- Ba3CdFe2O6 [C2/m]: GGA-PBE density 6.188 g/cm³, mean distance to the nearest neighbour 2.179 Å, lattice constant a 9.592 Å, lattice constant b 5.877 Å, lattice constant c 7.001 Å, β of the conventional cell 95.38 °